An In atom (bonded to 5 O; 2.63 Å from the defect) at an O vacancy holding two H (charge 0; as one H on metal and a hydroxyl; the missing O was bonded to 3 In; nearest metals In at 2.0 Å, In at 2.1 Å, In at 2.3 Å, Zn at 3.0 Å and Zn at 3.2 Å) in InGaZnO4 in the amorphous state was studied in HSE06 on r2SCAN geometries (remark: such values missed their lab check, which had only other elements; a learned potential made the glass; it may ionize in a larger cell; includes a lasting rearrangement of the glass; the sign means little, as η is near 1), where its nuclear quadrupole interaction constant C_Q(¹¹⁵In) equals -234 MHz.
Within HSE06 on r2SCAN geometries, an In atom (bonded to 5 O; to 6 O without the defect; 2.69 Å from the defect) at an O vacancy (charge 0; the missing O was bonded to 2 In and 1 Zn; nearest metals In at 2.0 Å, Zn at 2.1 Å, In at 2.6 Å, In at 2.7 Å and Ga at 3.4 Å) in amorphous In-Ga-Zn-O (In:Ga:Zn = 3:1:1) (remark: such values missed their lab check, which had only other elements; a learned potential made the glass; it may ionize in a larger cell) is found to have a nuclear quadrupole interaction constant C_Q(¹¹⁵In) of 171 MHz.
Within LAK on r2SCAN geometries, an In atom (bonded to 5 O; to 6 O without the defect; 3.98 Å from the defect) at an O vacancy holding two H (charge 0; as two H on metals; the missing O was bonded to 3 In and 1 Zn; nearest metals In at 2.0 Å, In at 2.2 Å, In at 2.3 Å, Zn at 3.1 Å and Ga at 3.6 Å) in amorphous In-Ga-Zn-O (In:Ga:Zn = 2:1:1) (remark: such values missed their lab check, which had only other elements; a learned potential made the glass) is found to have a nuclear quadrupole interaction constant C_Q(¹¹⁵In) of 412 MHz.